Task: estimate the r2SCAN result for the KHTeOF<sub>4</sub>(001) surface (space group P2<sub>1</sub>) (top layer F, then TeF).
Answer: tensile surface stress averaged over directions 0.3 N/m

Q: What does r2SCAN give for the NbPtB(100) surface (space group Cmcm) (top layer NbPtB, then NbPtB)?
A: The tensile surface stress averaged over directions is 1.5 N/m.

Q: What does r2SCAN give for the (110) surface of Mn2NbAl (space group Fm-3m) (ending in Mn2NbAl over Mn2NbAl)?
A: The tensile surface stress averaged over directions is 0.9 N/m.

Q: What does r2SCAN give for the SrP<sub>3</sub>(20-3) surface (space group C2/m) (top layer SrP<sub>5</sub>, then SrP)?
A: The tensile surface stress averaged over directions is 0.5 N/m.

Q: What does r2SCAN give for the ScIrGe(101) surface (space group Pnma) (top layer ScGe, then Sc)?
A: The tensile surface stress averaged over directions is 0.1 N/m.

Q: What does r2SCAN give for the Ba<sub>5</sub>Si<sub>2</sub>N<sub>6</sub>(021) surface (space group P2<sub>1</sub>2<sub>1</sub>2<sub>1</sub>) (top layer 2 Ba, then Ba, N, N and 2 Ba)?
A: The tensile surface stress averaged over directions is 1.2 N/m.

Task: estimate the r2SCAN result for the (01-1) surface of WMoO4 (space group P-1) (ending in 2 O over WMo).
Answer: tensile surface stress averaged over directions -0.2 N/m

Q: What does r2SCAN give for the MgZn<sub>2</sub>O<sub>3</sub>(010) surface (space group Cc) (top layer MgZnO<sub>2</sub>, then Zn<sub>2</sub>O<sub>2</sub>)?
A: The tensile surface stress averaged over directions is -0.6 N/m.

Q: What does r2SCAN give for the NiAs-type NbS(0001) surface (top layer half a layer of S, then Nb)?
A: The tensile surface stress averaged over directions is 1.8 N/m.

Task: estimate the r2SCAN result for the LaMgNiSn<sub>2</sub>(001) surface (space group P4/nmm) (top layer half a layer of Mg, then Sn).
Answer: tensile surface stress averaged over directions 0.6 N/m

Q: What does r2SCAN give for the MnFeAl<sub>2</sub>(010) surface (space group Pmmm) (top layer half a layer of Al, then MnFe)?
A: The tensile surface stress averaged over directions is 1.9 N/m.

Task: estimate the r2SCAN result for the SrPtCuGa<sub>2</sub>(100) surface (space group P4/nmm) (top layer SrPtCuGa<sub>2</sub>, then SrPtCuGa<sub>2</sub>).
Answer: tensile surface stress averaged over directions 0.9 N/m

Task: estimate the r²SCAN+rVV10 result for the Cs<sub>2</sub>ReO<sub>3</sub>Cl<sub>3</sub>(001) surface (space group Pnma) (top layer CsOCl<sub>2</sub>, then Cs).
Answer: tensile surface stress averaged over directions 0.0 N/m

Q: What does r2SCAN give for the baddeleyite-type TiO<sub>2</sub>(100) surface (top layer O, then Ti)?
A: The tensile surface stress averaged over directions is 0.4 N/m.

Task: estimate the r2SCAN result for the fluorite-type NiSi<sub>2</sub>(111) surface (top layer Si, then Ni).
Answer: tensile surface stress averaged over directions 2.0 N/m

Task: estimate the r2SCAN result for the (100) surface of YSe2 (space group P21/c) (ending in Se over Y).
Answer: tensile surface stress averaged over directions 2.3 N/m

Task: estimate the r2SCAN result for the cubic perovskite CsHgF<sub>3</sub>(210) surface (space group Pm-3m) (top layer half a layer of CsF, then HgF<sub>2</sub>).
Answer: tensile surface stress averaged over directions 0.0 N/m

Q: What does r2SCAN give for the SrAu<sub>4</sub>Cd<sub>2</sub>(211) surface (space group I4/mmm) (top layer Au, then Cd)?
A: The tensile surface stress averaged over directions is 0.3 N/m.

Q: What does r²SCAN+rVV10 give for the La<sub>2</sub>Bi(001) surface (space group I4/mmm) (top layer La, then Bi)?
A: The tensile surface stress averaged over directions is 0.2 N/m.

Task: estimate the r2SCAN result for the Ca<sub>3</sub>Ga<sub>4</sub>(001) surface (space group Immm) (top layer Ca, then Ga).
Answer: tensile surface stress averaged over directions 1.1 N/m

Q: What does r2SCAN give for the (0001) surface of BaIr2In9 (space group P6/mmm) (ending in half a plane of In over BaIr2In3)?
A: The tensile surface stress averaged over directions is -0.1 N/m.

Task: estimate the r²SCAN+rVV10 result for the La<sub>5</sub>YP<sub>6</sub>(010) surface (space group C2/m) (top layer La<sub>2</sub>P<sub>2</sub>, then LaYP<sub>2</sub>).
Answer: tensile surface stress averaged over directions 0.9 N/m

Q: What does r2SCAN give for the (010) surface of Ca2IrO4 (space group Cmmm) (ending in half a plane of IrO2 over O)?
A: The tensile surface stress averaged over directions is 0.9 N/m.

Q: What does r2SCAN give for the SrIrIn<sub>5</sub>(100) surface (space group P4/mmm) (top layer half a layer of In, then SrIrIn<sub>2</sub>)?
A: The tensile surface stress averaged over directions is 0.9 N/m.